Calculated properties

scalar-relativistic ωB97M-V gives a two-atom system of uncharged N and Cr in free space (zero of energy at infinitely separated atoms, lowest electronic state obtained) (remark: not checked against measurements) an interaction energy (0.1 Å apart) of 12038.2 eV, an interaction energy (0.125 Å apart) of 8407.1 eV, an interaction energy (0.15 Å apart) of 6144.4 eV, an interaction energy (0.2 Å apart) of 3541.6 eV, an interaction energy (0.25 Å apart) of 2192.1 eV and an interaction energy (0.3 Å apart) of 1442.6 eV.
HSE06-D3//r2SCAN+rVV10 predicts that B₂H₆ on 1 ML H-capped 4H-SiC(0001) (one H atop each top Si) (undissociated, 1.02 molecules/nm²) (remark: not checked against measurements) has an adsorption energy (negative if bound) of -0.23 eV.
HSE predicts that Li on Zn's site next to N on O's site in InGaZnO4 in P2/m (Ga and Zn ordered in rows, charge +3, spin 1/2, on the O site with 2 Ga and 2 Zn at a mean 1.99 Å, about C1 symmetry, nucleus: O with 1 N at 1.32 Å and 2 In at 2.22 to 2.46 Å, 1.32 Å from the atom with the most spin) has a principal ¹⁷O hyperfine value (smallest in size) of 11.9 MHz, a principal ¹⁷O hyperfine value (middle in size) of 14.5 MHz, a principal ¹⁷O hyperfine value (largest in size) of -92.7 MHz and a core-polarization part of the isotropic ¹⁷O hyperfine coupling of 27.6 MHz.
optB88-vdW//rev-vdW-DF2 predicts that Ir(211) with adsorbed CCHCHCH(C)O (remark: the same calculation in rev-vdW-DF2 missed its lab check) has a formation energy (against CH4(g), H2O(g) and H2(g)) of 5.06 eV.